{"formula": "GaAl3P2Sb2", "sg": "P-4m2", "xc": "hybrid DFT (HSE06)", "remark": "doubtful: it includes the strain energy of another functional's geometry", "energy of formation [eV per atom]": -0.43}